Simulation summary

According to rev-vdW-DF2//r2SCAN+rVV10, a rearranged form of bare β-Ga2O3(010), after adsorbing 7.3 HF per nm² (1.37 nm² cell) (remark: a rebuilt layer, which a real surface needn't reach) has a shift of the vacuum level from the unmodified surface (against the potential deep in the slab) of 0.18 eV.
At the r2SCAN+rVV10 level, bare anatase TiO₂(101) after bromine-for-oxygen substitution (5.2 O nm⁻² replaced, Br:O exchange ratio 2:1) (1.16 nm² surface cell) (remark: a rebuilt layer, which a real surface needn't reach) shows a shift of the vacuum level from the unmodified surface (against the potential deep in the slab) of 1.20 eV.